Calculated properties

hexagonal AgCo (space group P-6m2) by PBE -> E_form 0.44 eV/atom
orthorhombic RuMnS4 (space group Cmmm) by LDA (remark: not the ground state; doubtful: it includes the strain energy of another functional's geometry) -> E_form -0.54 eV/atom
Rb4AsF (space group R-3m) by PBEsol -> E_form -0.94 eV/atom
trigonal PbSiC2 (space group P3m1) by PBEsol -> E_form 0.85 eV/atom
hexagonal zinc germanium dinitride (space group P-6m2) by PET-OMAD-S (machine-learned potential) (remark: doubtful: it includes the strain energy of another functional's geometry) -> E_form 0.61 eV/atom
tetragonal PbSnZnS3 (space group I4mm) by PBEsol -> E_form -0.47 eV/atom
cubic BaZrPt4 (space group F-43m) by PBE (remark: doubtful: it includes the strain energy of another functional's geometry) -> E_form -0.51 eV/atom
InBi (space group F-43m) by PBE -> E_form 0.01 eV/atom
hexagonal beryllium silicon nitride (space group P-6m2) by PBE (remark: doubtful: it includes the strain energy of another functional's geometry) -> E_form -0.14 eV/atom
orthorhombic lead zirconate titanate 50/50 (space group Pmm2) by PBE -> E_form -2.39 eV/atom
hexagonal SbBN2 (space group P-6m2) by vdW-DF-cx -> E_form 1.27 eV/atom
MgCdZn2O4 (space group Ima2) by PBEsol+D3 -> E_form -1.76 eV/atom
monoclinic Pb2ZrSnSe6 (space group Cm) by PBE (remark: doubtful: it relaxed to a cell whose proportions differ from the given one's by over 8%) -> E_form -0.61 eV/atom
monoclinic GaAl2P3 (space group Cc) by PET-OMat-S+D3(BJ) (machine-learned potential) -> E_form -0.52 eV/atom
GaAl2As2Sb (space group Imm2) by MACE-MPA-0+D3(BJ) (machine-learned potential) -> E_form -0.28 eV/atom
B2 AuZn (space group Pm-3m) by PBE -> E_form -0.21 eV/atom; vs experiment: formation enthalpy -46.1 kJ/mol (298 K)